Relaxed structures from a DFT study of S on O's site near the interface of amorphous HfO2 on monolayer MoS2

They can include metastable forms and reference structures, such as a clean host or a free molecule. Learned potentials proposed many of the starting structures, and made any amorphous part.

A periodic cell (H8Hf46Mo16O95S33, charge +5, net moment 1 μB), relaxed in HSE06+D3(BJ):
198
Lattice="12.6898 0 0 0 10.9897 0 0 0 19.6023" pbc="T T T"
S 1.133 1.38 1.511
S 4.303 1.377 1.473
S 7.496 1.382 1.47
S 10.685 1.396 1.539
S 2.695 4.118 1.501
S 5.899 4.116 1.457
S 9.101 4.116 1.508
S 12.249 4.11 1.508
S 1.137 6.871 1.469
S 4.284 6.89 1.472
S 7.504 6.883 1.467
S 10.667 6.859 1.471
S 2.73 9.636 1.464
S 5.898 9.636 1.495
S 9.078 9.648 1.491
S 12.26 9.649 1.466
Mo 2.72 0.46 3.022
Mo 5.906 0.471 3.015
Mo 9.069 0.473 3.027
Mo 4.306 3.217 2.999
Mo 7.488 3.212 3.01
Mo 2.723 5.96 3.016
Mo 5.896 5.971 2.975
Mo 9.071 5.96 3.019
Mo 12.254 5.958 3.018
Mo 1.15 8.703 2.997
Mo 4.311 8.718 3.011
Mo 7.478 8.706 3.009
Mo 10.678 8.701 2.988
Mo 12.262 0.454 3.058
Mo 1.14 3.205 3.061
Mo 10.67 3.225 3.07
S 4.312 1.385 4.528
S 5.887 4.161 4.494
S 1.151 6.879 4.547
S 4.326 6.878 4.528
S 7.467 6.876 4.539
S 10.658 6.879 4.537
S 9.076 9.595 4.508
S 12.264 9.585 4.519
S 1.161 1.365 4.592
S 7.482 1.384 4.552
S 10.644 1.366 4.589
S 2.747 4.14 4.575
S 9.053 4.14 4.575
S 12.258 4.156 4.587
S 2.725 9.611 4.551
S 5.9 9.625 4.557
H 11.463 8.022 6.516
H 8.979 9.999 6.623
S 5.074 2.836 6.991
O 6.561 3.058 7.144
H 9.218 3.376 7.07
O 12.028 10.684 7.083
O 12.11 7.899 7.217
O 12.12 2.449 7.294
Hf 10.773 1.079 7.376
H 5.439 6.351 7.373
O 9.242 10.551 7.369
O 3.347 6.777 7.59
O 4.816 1.582 7.801
O 9.286 2.865 7.893
O 5.777 5.683 7.986
O 1.87 10.027 7.983
O 4.299 10.063 8.019
O 1.371 5.055 8.066
O 2.605 2.885 8.213
Hf 3.406 4.925 8.227
Hf 12.582 6.311 8.394
Hf 2.863 0.757 8.462
O 11.449 4.716 8.537
O 7.65 8.584 8.479
Hf 12.611 9.572 8.544
Hf 3.116 8.442 8.581
Hf 0.544 3.179 8.717
Hf 6.062 9.782 8.832
Hf 7.43 2.426 8.93
O 1.157 7.825 9.034
O 7.404 0.419 9.061
O 10.601 0.478 9.337
O 0.994 1.224 9.324
Hf 7.176 6.61 9.261
O 9.242 6.314 9.368
O 5.293 7.937 9.413
Hf 9.158 9.852 9.382
O 10.812 8.72 9.478
O 7.601 4.468 9.599
Hf 9.819 4.333 9.705
O 3.662 5.238 10.152
O 3.221 0.346 10.33
O 12.308 6.459 10.403
O 6.141 2.455 10.45
O 8.806 2.55 10.504
O 11.381 3.065 10.512
O 0.517 9.828 10.507
O 1.122 3.753 10.598
O 3.072 8.319 10.652
O 5.781 10.347 10.679
O 8.542 8.434 10.889
Hf 10.257 7.257 11.012
O 6.409 6.161 11.076
Hf 10.409 1.419 11.214
Hf 0.849 7.977 11.247
O 8.796 10.899 11.212
Hf 1.231 0.638 11.296
Hf 4.535 6.969 11.257
O 10.389 5.23 11.43
Hf 6.902 0.842 11.555
Hf 6.776 4.095 11.654
Hf 2.844 4.037 11.77
Hf 12.355 4.645 11.809
Hf 4.066 10.199 11.873
O 1.538 5.598 12.077
O 11.693 8.185 12.123
O 12.129 0.797 12.199
O 2.125 2.182 12.374
O 4.912 4.088 12.378
O 5.139 8.536 12.443
O 2.191 10.355 12.546
O 5.006 0.671 12.753
Hf 8.372 9.244 12.8
O 7.057 2.397 12.93
O 8.236 4.653 12.973
O 3.795 6.448 13.05
O 9.391 7.359 13.027
O 9.874 1.723 13.139
O 1.607 7.971 13.053
O 7.291 10.821 13.303
O 12.486 3.551 13.439
O 10.073 9.835 13.462
O 12.271 6.138 13.702
O 2.79 4.132 13.811
Hf 11.229 0.408 14.148
Hf 1.821 6.156 14.1
Hf 11.143 7.963 14.131
O 6.086 5.908 14.153
Hf 1.447 2.558 14.328
Hf 8.657 3.025 14.268
O 7.216 8.266 14.34
Hf 8.128 6.273 14.409
Hf 5.045 7.676 14.352
Hf 6.023 0.891 14.544
Hf 4.71 4.479 14.539
Hf 1.674 9.505 14.461
O 12.327 9.661 14.498
O 1.862 0.544 14.798
O 3.63 9.091 14.838
O 4.8 2.445 15.126
O 10.078 6.17 15.164
Hf 11.653 4.799 15.271
O 12.534 1.723 15.39
O 10.302 3.252 15.408
O 1.021 4.608 15.446
O 1.323 7.605 15.416
O 7.599 1.808 15.501
O 7.883 4.517 15.478
O 3.58 6.005 15.454
O 5.736 10.327 15.678
O 10.241 0.559 15.796
O 10.051 8.699 15.846
O 2.316 2.605 16.226
O 7.916 6.923 16.446
O 5.321 7.823 16.352
O 12.044 6.533 16.505
O 5.336 4.488 16.568
Hf 7.137 8.882 16.606
O 1.705 9.673 16.697
Hf 1.35 0.707 16.838
Hf 3.97 9.521 16.878
O 8.145 10.537 17.049
Hf 11.297 2.07 17.08
Hf 4.294 2.45 17.148
Hf 10.221 7.118 17.144
O 11.874 4.063 17.213
Hf 7.283 5.058 17.322
Hf 0.862 7.749 17.328
Hf 10.308 10.192 17.349
O 12.118 0.117 17.43
O 3.407 0.529 17.375
Hf 1.273 4.005 17.411
Hf 7.824 1.539 17.509
Hf 3.868 6.026 17.489
O 3.139 7.928 17.818
O 5.884 1.565 17.896
O 1.701 5.955 17.892
O 11.633 8.475 17.963
O 0.579 2.208 18.075
O 7.928 3.423 18.088
O 3.33 4.035 18.062
O 5.738 9.445 18.132
O 9.799 1.224 18.191
O 9.197 5.666 18.23
O 8.957 8.538 18.195
O 5.749 6.059 18.486
H 5.917 10.298 18.544
H 9.569 4.91 18.691
H 5.946 6.736 19.138
H 8.819 8.469 19.143

A periodic cell (H8Hf46Mo16O95S33, charge +4), relaxed in HSE06+D3(BJ):
198
Lattice="12.6898 0 0 0 10.9897 0 0 0 19.6023" pbc="T T T"
S 4.117 6.846 1.444
S 2.551 9.598 1.443
S 0.95 1.347 1.501
S 4.137 1.344 1.458
S 7.331 1.353 1.484
S 2.522 4.075 1.483
S 5.733 4.076 1.451
S 8.928 4.089 1.518
S 12.068 4.08 1.506
S 0.959 6.837 1.455
S 10.493 6.835 1.481
S 7.344 6.857 1.474
S 5.727 9.606 1.485
S 8.899 9.625 1.508
S 12.072 9.621 1.47
S 10.502 1.367 1.556
Mo 2.551 0.426 2.999
Mo 5.725 0.438 3.012
Mo 8.892 0.445 3.05
Mo 0.966 3.172 3.049
Mo 4.136 3.176 2.993
Mo 7.315 3.185 3.019
Mo 2.553 5.923 2.991
Mo 5.722 5.933 2.959
Mo 8.905 5.93 3.029
Mo 12.082 5.928 3.016
Mo 0.975 8.67 2.985
Mo 4.135 8.679 2.987
Mo 7.299 8.68 3.01
Mo 10.499 8.673 3.001
Mo 12.089 0.425 3.06
Mo 10.497 3.199 3.078
S 4.125 1.342 4.528
S 5.707 4.131 4.494
S 0.992 6.845 4.532
S 4.147 6.842 4.506
S 7.285 6.845 4.527
S 10.494 6.848 4.55
S 2.556 9.578 4.529
S 5.71 9.59 4.547
S 8.89 9.563 4.525
S 12.095 9.554 4.519
S 1.001 1.333 4.579
S 10.48 1.341 4.6
S 7.29 1.359 4.566
S 2.576 4.105 4.557
S 8.88 4.113 4.586
S 12.095 4.128 4.584
H 11.438 8.083 6.539
H 8.928 9.996 6.647
H 6.466 6.441 6.851
S 4.915 3.006 7.1
H 9.2 3.402 7.144
O 12.043 10.693 7.098
O 12.082 2.457 7.248
O 6.462 3.243 7.231
O 12.102 7.913 7.211
Hf 10.758 1.073 7.364
O 9.264 10.551 7.359
O 6.642 6.062 7.713
O 3.477 6.681 7.654
O 9.262 2.863 7.948
O 4.79 1.703 8.019
O 1.281 5.029 8.021
O 1.937 9.998 7.963
O 4.348 10.064 8.002
O 2.469 2.828 8.138
Hf 3.275 4.839 8.258
Hf 2.908 0.77 8.448
Hf 12.533 6.313 8.393
O 7.718 8.715 8.484
Hf 0.01 9.576 8.528
O 11.443 4.685 8.558
Hf 3.2 8.402 8.558
Hf 0.467 3.135 8.725
Hf 6.103 9.862 8.847
Hf 7.331 2.525 8.889
O 1.201 7.785 8.98
O 7.443 0.502 9.093
O 10.613 0.516 9.33
O 0.97 1.175 9.329
Hf 7.391 6.773 9.336
O 9.409 6.322 9.381
Hf 9.225 9.873 9.38
O 5.354 8.002 9.458
O 10.873 8.74 9.502
O 7.688 4.494 9.696
Hf 9.834 4.306 9.756
O 3.729 5.19 10.159
O 3.246 0.353 10.33
O 12.358 6.451 10.41
O 6.158 2.511 10.505
O 11.434 3.042 10.505
O 0.582 9.795 10.504
O 8.795 2.513 10.601
O 1.189 3.757 10.571
O 3.088 8.276 10.619
O 5.863 10.41 10.707
O 8.566 8.373 10.865
Hf 10.346 7.252 11.04
O 6.444 6.168 11.104
Hf 10.439 1.413 11.218
Hf 4.594 6.966 11.23
Hf 0.935 7.952 11.225
O 8.878 10.853 11.22
Hf 1.27 0.615 11.289
Hf 7.034 0.912 11.513
O 10.46 5.215 11.467
Hf 6.83 4.132 11.676
Hf 2.909 4.019 11.773
Hf 12.425 4.632 11.804
Hf 4.141 10.25 11.873
O 1.601 5.589 12.076
O 11.774 8.184 12.138
O 12.167 0.78 12.201
O 2.159 2.175 12.37
O 4.958 4.088 12.416
O 5.17 8.555 12.431
O 2.253 10.344 12.544
O 5.03 0.718 12.771
Hf 8.413 9.245 12.778
O 7.111 2.408 12.971
O 8.306 4.669 12.998
O 9.453 7.365 13.029
O 1.667 7.963 13.046
O 3.861 6.454 13.057
O 9.92 1.714 13.155
O 7.338 10.83 13.262
O 12.54 3.547 13.439
O 10.112 9.826 13.47
O 12.333 6.136 13.711
O 2.836 4.129 13.816
Hf 11.276 0.4 14.144
Hf 1.881 6.156 14.097
Hf 11.204 7.966 14.133
O 6.146 5.914 14.177
Hf 1.5 2.553 14.324
Hf 8.715 3.034 14.276
Hf 5.101 7.687 14.329
O 7.273 8.274 14.324
Hf 8.187 6.28 14.417
Hf 1.731 9.502 14.446
Hf 6.088 0.914 14.514
Hf 4.758 4.486 14.541
O 12.383 9.662 14.499
O 1.921 0.542 14.794
O 3.682 9.091 14.841
O 4.863 2.456 15.138
O 10.138 6.181 15.171
Hf 11.712 4.805 15.276
O 12.59 1.714 15.388
O 10.367 3.254 15.415
O 1.371 7.606 15.412
O 7.663 1.816 15.512
O 7.951 4.528 15.496
O 1.075 4.607 15.451
O 3.622 5.999 15.464
O 5.806 10.338 15.652
O 10.298 0.556 15.801
O 10.115 8.706 15.855
O 2.374 2.603 16.224
O 5.379 7.837 16.338
O 12.102 6.528 16.518
O 7.973 6.943 16.453
O 5.392 4.497 16.579
Hf 7.185 8.901 16.587
O 1.76 9.674 16.693
Hf 1.407 0.704 16.832
Hf 4.026 9.52 16.866
Hf 11.357 2.073 17.077
Hf 4.352 2.447 17.15
O 8.202 10.542 17.07
O 11.933 4.063 17.221
Hf 10.282 7.125 17.152
Hf 7.331 5.071 17.327
Hf 0.923 7.751 17.327
O 12.175 0.12 17.439
O 3.463 0.527 17.369
Hf 1.334 4.003 17.412
Hf 10.367 10.196 17.352
Hf 7.875 1.548 17.511
Hf 3.919 6.023 17.495
O 3.196 7.932 17.811
O 5.935 1.554 17.903
O 1.761 5.955 17.898
O 11.706 8.477 17.964
O 0.642 2.207 18.072
O 7.951 3.431 18.104
O 3.386 4.03 18.068
O 5.796 9.468 18.116
O 9.853 1.246 18.187
O 9.256 5.661 18.225
O 9.045 8.547 18.212
O 5.794 6.077 18.489
H 5.968 10.335 18.503
H 9.628 4.901 18.678
H 5.998 6.746 19.148
H 8.903 8.506 19.162

A periodic cell (H16Hf92Mo32O191S65, charge +6), relaxed in HSE06+D3(BJ):
396
Lattice="12.6898 10.9897 0 -12.6898 10.9897 0 0 0 19.6023" pbc="T T T"
S -4.972 12.333 1.443
S 1.339 1.331 1.502
S -3.39 4.074 1.515
S -0.226 4.078 1.501
S 2.921 4.089 1.509
S -4.995 6.825 1.489
S -1.805 6.826 1.477
S 1.363 6.844 1.494
S 4.499 6.868 1.526
S 7.698 6.856 1.486
S -9.741 9.57 1.474
S -6.57 9.561 1.489
S -3.383 9.598 1.506
S -0.198 9.604 1.48
S 2.96 9.61 1.516
S 6.106 9.604 1.54
S 9.29 9.612 1.52
S -8.173 12.323 1.455
S -1.784 12.349 1.513
S 1.374 12.338 1.526
S 4.518 12.34 1.539
S 7.687 12.333 1.513
S 10.885 12.335 1.547
S -6.581 15.084 1.463
S -3.373 15.082 1.485
S -0.203 15.077 1.508
S 2.943 15.07 1.547
S 6.102 15.072 1.52
S -1.804 17.824 1.483
S 1.367 17.815 1.5
S 4.507 17.824 1.535
S -0.216 20.586 1.487
Mo 1.354 3.16 3.047
Mo -6.572 5.923 3.045
Mo -3.404 5.923 3.022
Mo -0.219 5.919 3.023
Mo 2.936 5.921 3.043
Mo 6.112 5.925 3.012
Mo -8.157 8.673 3.036
Mo -4.988 8.659 3.018
Mo -1.786 8.665 3.003
Mo 1.37 8.671 3.03
Mo 7.693 8.67 3.042
Mo -9.754 11.4 3.006
Mo -6.557 11.407 2.982
Mo -3.401 11.432 3.011
Mo -0.216 11.417 3.048
Mo -8.158 14.157 3.001
Mo -4.984 14.163 2.986
Mo -1.803 14.182 3.043
Mo 7.7 14.168 3.045
Mo -3.406 16.915 3.014
Mo -0.221 16.913 3.034
Mo 1.366 19.649 3.021
Mo -1.799 19.656 3.016
Mo -0.217 0.411 3.064
Mo -1.806 3.187 3.064
Mo 4.527 8.683 3.067
Mo 2.94 11.422 3.078
Mo 6.109 11.424 3.072
Mo 9.275 11.426 3.056
Mo 1.359 14.162 3.076
Mo 4.53 14.167 3.079
Mo 2.939 16.909 3.064
S -1.817 6.833 4.54
S -3.39 9.573 4.516
S -0.211 9.576 4.538
S 9.295 9.56 4.548
S -8.145 12.293 4.484
S -4.994 12.339 4.528
S -6.562 15.077 4.521
S -1.828 17.824 4.545
S 1.379 1.321 4.583
S -3.406 4.11 4.582
S -0.213 4.109 4.579
S 2.954 4.079 4.565
S -4.979 6.847 4.563
S 1.357 6.839 4.572
S 4.538 6.826 4.575
S 7.697 6.829 4.556
S -9.744 9.581 4.56
S -6.559 9.596 4.559
S 2.934 9.577 4.601
S 6.122 9.583 4.606
S -1.837 12.341 4.571
S 1.342 12.325 4.604
S 4.526 12.336 4.618
S 7.693 12.349 4.596
S 10.861 12.331 4.589
S -3.419 15.086 4.553
S -0.23 15.104 4.587
S 2.948 15.09 4.617
S 6.128 15.093 4.591
S 1.356 17.834 4.582
S 4.539 17.838 4.583
S -0.209 20.539 4.553
H -1.281 8.176 6.497
H -3.691 10.152 6.622
H 8.98 10.145 6.689
S -8.042 13.797 6.85
H -1.366 18.331 6.845
H -3.766 3.515 7.113
H 5.822 6.586 7.132
O -0.665 10.844 7.103
H -3.478 14.494 7.142
O -0.611 8.001 7.163
O 11.936 10.652 7.221
O -0.51 2.51 7.311
O -3.442 10.73 7.349
O 2.539 13.217 7.267
H 6.304 16.457 7.332
O -0.554 18.493 7.337
O 9.174 10.816 7.351
Hf -1.926 12.234 7.436
Hf 10.775 12.154 7.402
O -9.252 12.998 7.363
O -6.824 13.053 7.375
O -0.647 13.668 7.367
O -5.857 6.263 7.492
O 6.553 6.368 7.71
O 3.409 6.819 7.742
O 1.609 15.818 7.673
O 3.657 17.635 7.67
O 4.621 4.033 7.775
O -10.866 9.744 7.821
O 4.349 9.99 7.846
O 5.376 14.955 7.847
O -3.534 13.899 7.907
O 8.884 13.969 7.92
O 1.086 5.06 7.997
O 1.959 10.03 7.987
O -8.413 10.1 8.024
O 5.26 12.23 8.317
Hf 3.602 15.721 8.31
O -1.675 16.134 8.318
Hf -0.325 6.405 8.402
O -4.984 8.828 8.449
Hf -10.044 11.435 8.399
Hf 3.197 11.746 8.368
Hf 1.009 13.92 8.364
Hf -0.147 20.229 8.387
Hf 3.072 5.075 8.537
O 7.581 9.101 8.546
Hf 0.047 9.661 8.451
O -1.395 4.708 8.555
Hf -9.465 8.266 8.568
Hf 6.663 13.694 8.65
Hf 0.132 16.874 8.594
Hf 3.202 8.513 8.658
Hf -6.626 9.916 8.843
Hf 0.251 3.29 8.897
Hf 6.011 10.335 8.904
Hf -5.455 13.545 8.883
O 1.111 7.795 8.982
O 1.308 18.584 9.05
O -5.291 11.518 9.119
O 0.994 1.333 9.249
Hf -5.373 6.87 9.243
O -3.346 6.413 9.296
Hf 7.204 7.185 9.327
O 7.578 11.75 9.295
O 1.037 12.153 9.31
O -7.294 8.033 9.442
O -1.877 8.774 9.443
Hf -3.495 9.973 9.358
Hf 9.131 10.194 9.425
O -2.143 11.629 9.357
O 10.536 11.883 9.367
O -1.956 19.941 9.423
O -3.588 17.571 9.481
O -5.152 4.618 9.628
O 5.281 8.269 9.606
O 2.987 14.201 9.644
O -5.102 15.442 9.58
Hf -2.976 15.576 9.631
Hf -3.099 4.399 9.662
O 2.172 3.612 9.765
O 0.485 15.275 9.892
O 3.776 16.537 10.196
O 3.712 5.525 10.341
O 3.22 11.238 10.35
O -9.57 11.277 10.285
O 0.509 20.821 10.271
O -0.403 6.455 10.428
O -6.736 13.532 10.418
O 0.431 9.846 10.451
O -0.438 17.648 10.463
O -0.909 3.203 10.639
O 6.165 13.653 10.552
O 2.969 8.296 10.699
O -9.547 8.392 10.655
O -6.944 10.498 10.679
O -4.232 13.412 10.692
O -1.68 14.252 10.661
O -4.185 8.456 10.838
O 5.859 10.716 10.843
O 8.487 8.69 10.904
O 8.882 13.843 10.918
Hf -2.462 7.341 10.99
Hf -2.424 18.461 10.995
O -6.164 6.302 11.146
O 6.418 6.257 11.062
Hf 0.84 8.05 11.169
O -3.876 10.877 11.227
Hf -11.524 11.61 11.22
Hf 1.229 11.611 11.231
Hf -2.376 12.521 11.231
Hf 0.886 19.066 11.184
Hf -8.046 7.041 11.269
Hf 4.587 7.125 11.299
O 9.043 11.092 11.332
Hf 10.478 12.628 11.333
O -2.419 5.3 11.405
Hf 7.228 12.127 11.447
O -2.363 16.462 11.386
Hf -5.703 11.984 11.46
Hf 3.047 15.008 11.527
Hf -5.904 15.168 11.569
Hf 2.966 3.997 11.671
Hf 6.894 15.264 11.678
Hf -0.443 15.735 11.69
Hf -8.64 10.247 11.85
Hf 4.107 10.367 11.948
O 1.444 5.322 12.019
O 1.574 16.386 11.968
Hf -0.536 4.848 12.078
O -1.03 8.216 12.113
O -0.625 11.829 12.142
O 1.872 13.34 12.145
O -0.978 19.377 12.147
O -0.577 0.761 12.24
O 1.884 2.294 12.219
O -7.771 15.147 12.386
O 4.98 15.221 12.357
O -7.48 8.666 12.476
O 5.162 8.687 12.521
O -10.602 10.32 12.454
O 2.133 10.29 12.503
Hf -4.383 9.306 12.752
Hf 8.326 9.355 12.842
O -7.887 11.739 12.816
O -4.481 15.693 12.942
O -3.354 7.423 13.027
O 1.502 7.892 13.02
O -5.73 13.444 12.956
O 7.042 13.492 13.023
O -3.334 18.455 12.999
O 1.616 18.927 12.986
O -4.394 4.745 13.102
O 3.756 6.56 13.097
O 4.617 11.783 13.095
O 3.823 17.554 13.072
O -5.485 10.88 13.204
O 7.2 10.949 13.179
O -2.892 12.72 13.178
O 9.926 12.796 13.282
O -0.324 14.607 13.37
O -0.384 3.549 13.534
O -2.684 9.872 13.476
O 10.019 9.892 13.57
O -0.447 17.177 13.557
O -0.524 6.141 13.707
O 2.875 15.062 13.725
O 2.806 4.095 13.783
Hf 1.876 17.11 13.967
Hf 1.852 6.149 14.069
Hf -1.63 8.056 14.108
Hf -1.476 11.455 14.096
Hf -1.55 18.968 14.124
O -6.596 5.991 14.187
O 6.049 5.998 14.151
Hf 11.222 11.392 14.202
Hf 1.394 13.645 14.176
Hf -4.1 14.059 14.245
Hf 1.374 2.602 14.276
Hf -7.631 7.768 14.33
Hf 5.039 7.771 14.367
O 7.209 8.348 14.361
O -5.469 8.354 14.383
Hf 1.629 9.511 14.395
Hf 8.641 14.077 14.36
Hf -4.597 17.318 14.359
Hf 1.664 20.484 14.386
Hf 4.703 4.518 14.522
Hf -4.576 6.35 14.47
O -0.402 9.695 14.459
Hf -6.718 11.932 14.461
Hf 6.002 11.937 14.509
Hf 4.723 15.5 14.513
O -0.369 20.633 14.577
O -10.894 11.568 14.704
O 1.755 11.574 14.681
O -9.062 9.185 14.793
O 3.567 9.109 14.859
O -7.882 13.498 15.139
Hf -1.061 15.824 15.106
O -2.671 17.165 15.093
O -2.613 6.259 15.213
O 4.877 13.533 15.192
O -0.196 12.813 15.322
O 1.003 15.624 15.299
O 1.457 18.582 15.33
O -0.175 1.746 15.44
O 0.981 4.624 15.415
Hf -1.086 4.834 15.398
O 1.269 7.586 15.389
O -2.443 14.306 15.378
O -4.873 15.558 15.44
O 3.544 16.942 15.439
O 3.516 5.985 15.466
O -5.126 12.833 15.486
O -2.432 3.303 15.577
O -4.813 4.595 15.56
O 5.745 10.338 15.649
O 7.603 12.837 15.568
O -6.951 10.381 15.652
O -2.457 11.606 15.763
O 9.967 8.742 15.873
O -2.633 8.766 15.859
O 10.237 11.564 15.859
O 2.307 13.635 16.121
O 2.299 2.623 16.169
O -0.68 17.727 16.191
O -7.407 7.88 16.344
O 7.895 6.963 16.422
O 5.29 7.854 16.375
O -4.793 7.013 16.511
O -0.658 6.505 16.641
Hf 7.116 8.934 16.617
Hf -5.587 8.966 16.595
O -10.999 9.699 16.63
O 1.668 9.725 16.635
O -7.371 15.549 16.567
O 5.336 15.568 16.614
Hf 1.318 11.767 16.723
Hf -8.75 9.551 16.841
Hf -11.368 11.717 16.78
Hf 3.931 9.573 16.86
Hf -1.421 13.165 17.003
Hf -1.398 2.076 17.146
O -4.548 10.59 17.066
O 8.115 10.573 17.145
Hf -8.408 13.451 17.126
Hf 4.272 13.491 17.136
O -0.83 15.195 17.094
Hf -2.487 18.121 17.081
Hf -2.468 7.208 17.187
Hf 0.85 18.777 17.2
O -0.782 4.059 17.294
Hf 0.874 7.782 17.309
Hf -2.372 10.282 17.328
O -9.306 11.547 17.328
O 3.37 11.572 17.314
Hf 1.258 15.046 17.28
Hf -5.431 16.103 17.294
Hf 1.298 4.006 17.391
Hf -5.43 5.128 17.384
Hf 10.28 10.198 17.385
O -0.576 11.2 17.374
Hf 3.849 17.046 17.447
Hf 3.856 6.055 17.477
O 12.109 11.107 17.476
Hf -4.885 12.585 17.477
Hf 7.796 12.586 17.561
O 3.093 7.976 17.8
O 1.628 16.992 17.793
O 3.112 18.953 17.79
O 1.727 5.965 17.873
O -1.018 8.569 17.937
O -6.821 12.589 17.909
O 5.844 12.599 17.926
O -1.067 19.422 17.942
O 0.54 13.293 17.977
O 3.271 15.074 18.024
O 0.63 2.201 18.08
O 3.331 4.036 18.05
O -6.999 9.542 18.117
O 5.685 9.512 18.132
O -2.893 12.309 18.147
O -4.789 14.466 18.065
O -3.468 5.713 18.239
O 8.953 8.528 18.21
O -3.679 8.63 18.24
O 9.781 12.255 18.244
O 7.868 14.47 18.168
O -3.503 16.693 18.208
O 5.74 6.095 18.492
O -6.98 6.153 18.504
H -6.838 10.427 18.471
H 5.867 10.376 18.521
H -3.089 4.962 18.704
H -3.147 15.931 18.671
H -6.827 6.875 19.118
H 8.828 8.368 19.148
H 5.924 6.758 19.162
H -3.786 8.617 19.194
